First-principles data

Within DFT-PBE, A15 Nb3Ga (space group Pm-3n) is found to have a density of states within about 0.4 eV of the Fermi level of 1.251 states/eV per atom.

Within r2SCAN+D3(BJ), O_i^{0} in Te6O11Br2 (space group Cmcm) (38-atom cell, from the pure elements) (remark: doubtful: it includes the strain energy of another functional's geometry) is found to have a formation energy of 2.14 eV.

Within DFT-PBEsol, the (11-20) surface of CdZnSeTe (space group R3m) (6.5 Å film) is found to have an ionization potential of 5.43 eV.

A (110)-cut slab of ZnSnSb2 (about 9 Å thick, with P for the outermost Sb) was studied in PBE+D3, where its electron affinity equals 4.55 eV.

When WS2 (P63/mmc) is measured, the optical gap is 2.1 eV (monolayer). Within HSE06@PBE, a two-dimensional structure of tungstenite (WS2) (space group P63/mmc) (1 layer) is found to have a calculated band gap of 2.41 eV.

PdCo2 (space group P63/mmc) was studied in DFT-PBE, where its lattice constant a equals 4.185 Å, its lattice constant c equals 5.074 Å, its density equals 9.677 g/cm³, its mean distance to the nearest neighbour equals 2.457 Å and its shortest distance between two atoms equals 2.416 Å.

V_Ba^{0} in zhangpeishanite (BaFCl) (24-atom cell) was studied in DFT-r2SCAN, where its calculated widest gap near the Fermi level equals 6.495 eV and its calculated gap between filled and empty levels equals 0.000 eV.

Within DFT-r2SCAN, Al3PAsSb (space group Cm) is found to have a calculated smallest direct gap of 1.171 eV.

Within DFT-PBE, a two-dimensional structure of Al2Ga4Se3S3 (remark: doubtful) is found to have an ionization potential of 5.98 eV.

Within DFT-PBEsol, V_Al^{0} (next to 6 Al and 4 Pt) in Pt2CuAl6 (space group P-3m1) (36-atom cell) is found to have a density of states within about 0.4 eV of the Fermi level of 0.356 states/eV per atom.

Within DFT-r2SCAN, Al_Si in Si2N2O (space group Cmc21) (1 in 12) is found to have a substitution energy of 1.80 eV.

The (010) surface of Ti2HfCN2 (space group Imm2) (4.3 Å film) was studied in DFT-r2SCAN, where its work function equals 2.62 eV.